Calculated properties

PBE+D3(BJ) gives In6TeSe2S3 [Cm, #8] (-1.2% uniaxial strain along [100]) a hole mass (harmonic mean over directions) of 0.174 m_e, an energy relative to the unstrained cell of 0.706 meV/atom and a uniaxial stress, positive in tension of -0.655 GPa. GFN1-xTB (tight binding) gives Ge5Si11 [Pm] (+1% biaxial strain in the (001) plane) a hole mass (harmonic mean over directions) of 0.243 m_e, an energy relative to the unstrained cell of 2.347 meV/atom and a mean in-plane stress, positive in tension of 1.627 GPa. LDA predicts that Pb2ZrTiO6 [Pmm2] has a hole mass (harmonic mean over directions) of 0.533 m_e. PBE predicts that lanthanum scandate (LaScO3) [P3m1, #156] has a hole mass (harmonic mean over directions) of 1.929 m_e. As measured, unstrained PbS (Fm-3m) has a hole mass of 0.1 m_e. LDA predicts that lead sulfide (PbS) [Cmcm, #63] (on the lattice of SnS) (remark: doubtful) has a hole mass (harmonic mean over directions) of 0.179 m_e. r²SCAN+D3(BJ)+SOC predicts that In4TeSeS2 [P3m1] has a hole mass (harmonic mean over directions) of 0.283 m_e. PBEsol predicts that VNb2TaO10 [P-4, #81] (-2.4% biaxial strain in the (001) plane) (remark: doubtful) has a hole mass (harmonic mean over directions) of 1.744 m_e. PBEsol predicts that HgCd2Mg2S5 [R3m, #160] has a hole mass (harmonic mean over directions) of 0.344 m_e. vdW-DF-cx predicts that Ca3AsSb [Pmm2, #25] (+1% biaxial strain in the (001) plane) (remark: doubtful) has a hole mass (harmonic mean over directions) of 0.673 m_e. LAK predicts that AlGa6Sb7 [Imm2, #44] (at 3 GPa) has a hole mass (harmonic mean over directions) of 0.097 m_e. PBE predicts that Cs2TaNbO6 [Pmm2] (-2.4% biaxial strain in the (001) plane) (remark: doubtful) has a hole mass (harmonic mean over directions) of 1.602 m_e. PBEsol gives GeSi3 [Pmn2_1, #31] (+1.5% biaxial strain in the (001) plane, other dimensions held) a hole mass (harmonic mean over directions) of 0.175 m_e, an energy relative to the unstrained cell of 5.639 meV/atom and a mean in-plane stress, positive in tension of 2.885 GPa. PBEsol predicts that GaSr6P5 [P6_3/mcm, #193] has a hole mass (harmonic mean over directions) of 0.902 m_e. r²SCAN+D3(BJ) predicts that GaCuCl4 [P2/m, #10] (remark: doubtful) has a hole mass (harmonic mean over directions) of 5.204 m_e. PBEsol gives barium aluminum tantalate (Ba2AlTaO6) [P4/mmm, #123] (remark: doubtful) a hole mass (harmonic mean over directions) of 1.344 m_e. TPSS predicts that GaScN2 [R-3m, #166] has a hole mass (harmonic mean over directions) of 0.636 m_e. PBE gives SnTiSr2O6 [Amm2, #38] (on the lattice of Ba2TiSnO6) a hole mass (harmonic mean over directions) of 1.287 m_e. LAK predicts that PdNa2O6 [R-3, #148] (remark: doubtful) has a hole mass (harmonic mean over directions) of 3.567 m_e. PW91 predicts that LaYAl2O6 [R32] (+2.4% biaxial strain in the (0001) plane) has a hole mass (harmonic mean over directions) of 0.969 m_e. PBEsol gives elpasolite dipotassium sodium hexafluoroaluminate (+1.5% biaxial strain in the (111) plane) (remark: doubtful) a hole mass (harmonic mean over directions) of 4.019 m_e. Experiment gives Sb2Te3 (trigonal, R-3m) a hole mass of 0.34 m_e (density-of-states). PBE+D3(BJ) gives antimony telluride (Sb2Te3) [Pnma, #62] a hole mass (harmonic mean over directions) of 1.329 m_e. r²SCAN+rVV10 predicts that a sheet of InGaS2 (remark: doubtful) has a hole mass (harmonic mean over directions) of 3.735 m_e. LDA predicts that LiScF4 [R-3m] has a hole mass (harmonic mean over directions) of 2.305 m_e. LAK gives zinc metatitanate (ZnTiO3) [C2/m, #12] (remark: doubtful) a hole mass (harmonic mean over directions) of 1.290 m_e.